DFT results

HSE03 predicts that Ti2Co2Pd2GaAl (space group P-4m2) has a magnetization M of 0.49 Bohr magnetons per atom.
PBEsol predicts that stannite-type copper cobalt tin sulphide (remark: not the ground state) has a magnetization M of 0.33 Bohr magnetons per atom.
r2SCAN+rVV10 gives molybdenum gold selenide (Mo2AuSe4) (space group Fd-3m) (remark: not the ground state) a magnetization M of 0.71 Bohr magnetons per atom.
PBEsol predicts that Co3Pt (space group I4/mmm) (-4.5% uniaxial strain along [001]) has a magnetization M of 1.37 Bohr magnetons per atom.
Experiment gives unstrained Co0.6Ni0.4 (alloy, Fm-3m) a saturation moment per atom of 1.33 μB. PBEsol gives Co3Ni2 (space group P4/mmm) (+0.75% biaxial strain in the (110) plane) a magnetization M of 1.26 Bohr magnetons per atom.
LDA predicts that Co4PtPd2Ni3 (space group P4mm) has a magnetization M of 0.96 Bohr magnetons per atom.
r2SCAN gives the Pd-Mn-Ga compound Pd2MnGa (space group Fm-3m) a magnetization M of 1.09 Bohr magnetons per atom.
LDA gives vanadium manganese silicide (VMn2Si) (space group P4/mmm) (biaxial ε∥ = +3%, (001) plane) a magnetization M of 0.18 Bohr magnetons per atom.
PBEsol+SOC gives ruthenium iron zinc carbide (RuFe2ZnC) (space group P4/mmm) (uniaxially strained by +2.4% along [001]) a magnetization M of 0.77 Bohr magnetons per atom.
HSE06 predicts that the Dy-Pd-Cu-Au compound DyPdCu3Au (space group R3m) has a magnetization M of 0.91 Bohr magnetons per atom.
OFR2 predicts that manganic fluoride (space group Pm-3m) (alternating spin-up and spin-down (110) planes) has a magnetization M of 0.00 Bohr magnetons per atom.
r2SCAN+rVV10 gives the Nb-Fe compound Nb3Fe (space group P4/mmm) a magnetization M of 0.30 Bohr magnetons per atom.
LDA predicts that Heusler CeAg2In has a magnetization M of 0.13 Bohr magnetons per atom.
r2SCAN gives MnTiVO4 (space group Cm) a magnetization M of 0.38 Bohr magnetons per atom.
HLE17 gives the Fe-Pt-Ni compound FePt6Ni (space group P4/mmm) a magnetization M of 0.20 Bohr magnetons per atom.
PBEsol predicts that uranium iridium germanide (UIr2Ge2) (space group I4/mmm) (biaxial ε∥ = +2%, (001) plane) (remark: not the ground state) has a magnetization M of 0.45 Bohr magnetons per atom.
HSE06 gives the Hf-W-Co compound Hf5WCo4 (space group P4/mmm) a magnetization M of 0.34 Bohr magnetons per atom.
r2SCAN+rVV10 predicts that CrBrI2 (space group Cmcm) (remark: not the ground state) has a magnetization M of 0.75 Bohr magnetons per atom.
PBEsol gives the Zr-Cr-Co compound ZrCr4Co (space group P4/mmm) (remark: doubtful) a magnetization M of 0.25 Bohr magnetons per atom.
HSE06 gives MoPt2Se4Te2 (space group Cm) a magnetization M of 0.17 Bohr magnetons per atom.
PBEsol predicts that the Mn-Fe-Ga compound MnFe5Ga4 (space group P4/mmm) (under +1.12% shear between [100] and [001]) has a magnetization M of 0.44 Bohr magnetons per atom.
r2SCAN gives copper chromium telluride (CuCrTe2) (space group Cm) (remark: not the ground state) a magnetization M of 0.00 Bohr magnetons per atom.
TM predicts that the Sc-Mn-Pt compound ScMnPt2 (space group P4/mmm) (biaxial ε∥ = -1.2%, (001) plane) has a magnetization M of 0.97 Bohr magnetons per atom.
PBEsol gives Fe2Pt3Pd2 (space group C2/m) a magnetization M of 1.04 Bohr magnetons per atom.
PBEsol gives the Fe-Co-Ni compound Fe2Co3Ni2 (space group R3m) a magnetization M of 1.56 Bohr magnetons per atom.
GAM gives the Mn-W-Co compound MnWCo3 (space group Cc) a magnetization M of 1.15 Bohr magnetons per atom.
PBEsol predicts that MnBAsO (space group Pmc21) has a magnetization M of 0.00 Bohr magnetons per atom.
PBEsol gives the Mo-Ni-Co compound MoNi3Co2 (space group P-6m2) a magnetization M of 0.77 Bohr magnetons per atom.
HSE06 gives TaIrCo4 (space group F-43m) (+0.75% biaxial strain in the (001) plane) a magnetization M of 1.32 Bohr magnetons per atom.
rSCAN gives LuFeNSe (space group P4/mmm) (remark: not the ground state) a magnetization M of 0.91 Bohr magnetons per atom.
LAK gives Cu2ZnO4 (space group Fd-3m) a magnetization M of 0.57 Bohr magnetons per atom.
HSE06+SOC gives sodium neptunium oxide (Na3NpO4) (space group Fmmm) a magnetization M of 0.21 Bohr magnetons per atom.